First-principles data

HSE06-D3(BJ)//r2SCAN+rVV10 run on Ge(100)-(2×1), with one H on each dimer atom, etch step (*Ge)2(*GeH)GeH + HF(g) + H2O(g) → (*Ge)2(*GeH)GeF + H2(g) + H2O(g) (HF replacing H, with H2O as the proton's relay), 1.28 nm² cell (remark: its k-points omit Γ, so the gap may be too wide) finished: lowest unoccupied level of the slab (after the step, with any gaseous product gone, relative to vacuum) = -3.66 eV
HSE06-D3(BJ)//r2SCAN+rVV10 run on β-Si₃N₄(0001) surface with 6.0 NH₂ groups and 6.0 NH groups per nm², etch step (*N)2(*NH)Si(OCH3) + HF(g) + H2O(g) → (*N)2(*NH)SiF + CH3OH(g) + H2O(g) (HF replacing OCH3, with H2O as the proton's relay), A_cell = 1.50 nm² finished: lowest unoccupied level of the slab (after the step, with any gaseous product gone, relative to vacuum) = -0.74 eV
HSE06-D3(BJ)//r2SCAN+rVV10 run on α-cristobalite SiO₂(101) slab with 4.9 single Si–OH groups per square nanometer of surface, reaction O-GaMe2* + H → O-GaMe(CH2)* + H2 (hydrogen abstraction by a radical; following O-H* + GaMe3 → O-GaMe2* + CH4; the grafted Ga is bonded to one O and one OH of the surface), A_cell = 1.63 nm² finished: lowest unoccupied level of the slab (after the step, with any gaseous product gone, relative to vacuum) = -2.62 eV
HSE06-D3(BJ)//r2SCAN+rVV10 run on (111) face of silicon with one hydrogen atom chemisorbed on every outermost atom, reaction Si-H* + InMe3 → Si-InMe2* + CH4 (ligand exchange on a hydrogen-ended surface), A_cell = 1.15 nm² (remark: its k-points omit Γ, so the gap may be too wide) finished: lowest unoccupied level of the slab (after the step, with any gaseous product gone, relative to vacuum) = -3.23 eV
HSE06-D3(BJ)//r2SCAN+rVV10 run on H-covered Si(001)-2×1, reaction SiH3CH3(g) + H* → SiH2CH3* + H2(g) (exchange with a surface group; the two bonds swap partners) at a surface Ge atom next to Ge, 2.36 nm² cell (remark: its k-points omit Γ, so the gap may be too wide) finished: lowest unoccupied level of the slab (after the step, with any gaseous product gone, relative to vacuum) = -3.08 eV